First-principles data

Ag₂VO₂(AsO₄) (P-1); r2SCAN meta-GGA; hole eff. mass (23° from bc-plane normal): 3.6 m0; hole effective mass at 32° from the b axis: 4.4 m0; effective mass of holes at 42° to the c-axis: 14 m0
Mo₂Ga₃Al₄ (C2/m); r2SCAN meta-GGA; volume: 15.1 A^3/atom
Ir₂CrAl (I4/mmm); r2SCAN meta-GGA; largest sphere-integrated spin magnetic moment: 2.47 μ_B
Rh₆CuIn₅ (Cmmm); r2SCAN meta-GGA; rhodium 4d occupation number per atom: 8.5; Rh 4d-band center vs. EF (occupied states): -2.28 eV; copper 3d occupation number per atom: 9.7; Cu 3d-band center vs. EF (occupied states): -2.15 eV; indium 5s occupation number per atom: 1.0; In 5s-band center vs. EF (occupied states): -6.76 eV
BaMgO₂ (Cmcm); HSE06 hybrid DFT; calculated direct band gap: 4.82 eV; calculated band gap with SOC: 4.67 eV
Rb₂YInCl₆ (P2₁/c); r2SCAN+rVV10; volume: 32.0 A^3/atom
Ag₃Zn₂F₈ (C2/m); r2SCAN meta-GGA; depth of the other spin channel's band edge below the valence band maximum: 0.04 eV; width of the fully spin-polarized energy window above the CBM: 1.75 eV
Rb₂KAlP₂ (Ibam); r2SCAN+rVV10; electric field gradient Vzz at Rb: -6.25 ×10²¹ V/m²; electric field gradient asymmetry η at the rubidium nucleus: 0.84; size of the Rb NMR quadrupolar coupling CQ: 20.2 MHz; position of the highest-frequency peak in the rubidium NQR spectrum: 11.2 MHz; electric field gradient Vzz at K: -4.64 ×10²¹ V/m²; electric field gradient asymmetry η at the potassium nucleus: 0.23